Within GGA-PBEsol, W substituting for Nb (site 2 of 2) in HfNb2Mo3N6 in P312 (1 in 6) is found to have a substitution energy E_sub of 1.6 eV.
Co5Rh2Ni in Cm was studied in r²SCAN, where its N(E) within ~0.4 eV of EF equals 0.944 states/eV per atom, its DOS spin polarization near EF equals -63.48 % and its maximum spin magnetic moment on a single atom equals 2.055 Bohr magnetons.
The (111) face of Ag₃In₈Zn in Pm3̄m, #221 (film thickness 3.8 Å) was studied in GGA-PBEsol, where its surface energy per unit area equals 0.6 J m-2.
An Al-for-Ta substitution (AlTa) in ferroelectric lithium metatantalate (substitution level 1/8) was studied in r²SCAN, where its lattice constant a equals 5.105 angstrom, its lattice constant c equals 13.83 angstrom, its mean dopant-site bond length (CN = 6) equals 1.907 angstrom and its relative change in volume per atom equals -1.239 %.
An ultrathin sheet of AgHS in Aem2, #39 (2-layer stack) was studied in MGGAC, where its VBM depth below vacuum equals 5.7 eV.
A Te-for-Br substitution (TeBr) in Br₂INa in P6₃/mmc, #194 (substitution level 1/16) was studied in r²SCAN+D3(BJ)-ATM, where its net μ_spin per cell equals 1 Bohr magnetons and its maximum spin magnetic moment on a single atom equals 0.322 Bohr magnetons.
A Sb-for-Te substitution (SbTe) (site 1 of 3) in Pb₃SeSnTe₃ in R3m, #160 (substitution level 1/12) was studied in r²SCAN, where its lattice constant a equals 4.502 angstrom, its lattice constant c equals 44.57 angstrom, its mean dopant-site bond length (CN = 6) equals 3.154 angstrom and its relative change in volume per atom equals -0.726 %.
Within LDA, Au substituting for Ni in CuNiP in F-43m (1 in 8) is found to have a N(E) within ~0.4 eV of EF of 0.582 states/eV per atom.
A neutral Pd-on-Zn antisite (14-fold site) in Pd4Zn2GaSn in P4/mmm (32-atom cell, from the pure elements) was studied in PET-OMat-S (machine-learned potential), where its ΔEf equals -0.3 eV.
The (101) surface of Ti5In4Al in P4/mmm (11.6 Å film) was studied in r²SCAN+SOC, where its N(E) within ~0.2 eV of EF equals 0.819 states/eV per atom.
Au substituting for Rh in TiRhCo2 in P4/mmm (1 in 8) was studied in HSE (remark: doubtful: it includes the strain energy of another functional's geometry), where its substitution energy E_sub equals 0.7 eV.
The (110) face of In₃NP₂ in Cmc2₁, #36 (film thickness 11.5 Å) was studied in HSE, where its calculated bandgap energy equals 1.5 eV.